## the reaction HCOOH* → COOH* + H* on Ir(111) precovered with 1.9 (Cp) per nm², 1.61 nm² cell
rev-vdW-DF2 results
remark: this method missed its lab check on clean surfaces' barriers; the layer has a lower arrangement that the search missed; the clean surface's cell may differ in width
change in transition-state energy from the clean surface, with both energies relative to the gas: -0.03 eV